DFT results

- monoclinic actinium copper arsenide AcCuAs<sub>2</sub> in P2<sub>1</sub>/m: r2SCAN+rVV10 formation energy per atom -1.0 eV/atom
- monoclinic AlBe<sub>2</sub>GeN<sub>5</sub>Si in Cc: HSEsol formation energy per atom -1.2 eV/atom
- tetragonal potassium lithium oxide KLiO in P4/nmm: HSE06 formation energy per atom -1.4 eV/atom
- orthorhombic Y<sub>5</sub>Pt<sub>2</sub>In<sub>4</sub> intermetallic in Pbam: r2SCAN formation energy per atom -0.9 eV/atom
- PrRhTe in F-43m: r2SCANh formation energy per atom -1.3 eV/atom
- triclinic IrNb<sub>7</sub>O<sub>40</sub>ReTa<sub>7</sub> in P1: r2SCANh formation energy per atom -2.7 eV/atom
- tetragonal ordered InAs<sub>0.8</sub>P<sub>0.2</sub> in I-4: r2SCAN formation energy per atom -0.4 eV/atom
- cubic LiRuGaSn intermetallic in F-43m: r2SCAN+rVV10 formation energy per atom -0.2 eV/atom
- orthorhombic Cu<sub>2</sub>GeHgS<sub>2</sub>Te<sub>2</sub> in Fmm2: r2SCAN+rVV10 formation energy per atom -0.2 eV/atom
- tetragonal Hf<sub>3</sub>O<sub>8</sub>Si in I-42m: HSE06 formation energy per atom -3.4 eV/atom
- monoclinic hafnium tin oxide HfSnO<sub>4</sub> in P2/m: r2SCAN formation energy per atom -2.8 eV/atom
- rhombohedral Pd<sub>5</sub>Pb intermetallic in R-3m: r2SCAN formation energy per atom -0.2 eV/atom
- monoclinic copper scandium tungsten oxide CuScW<sub>2</sub>O<sub>8</sub> in C2/c: r2SCAN formation energy per atom -2.4 eV/atom
- Fe3Rh2Al in P4/mmm: r2SCAN formation energy per atom -0.5 eV/atom
- tetragonal lead titanium oxide Pb<sub>2</sub>TiO<sub>4</sub> in P4<sub>2</sub>/mbc: r2SCAN formation energy per atom -2.2 eV/atom
- rhombohedral Pt<sub>2</sub>Bi<sub>3</sub> intermetallic in R-3c: r2SCAN formation energy per atom -0.2 eV/atom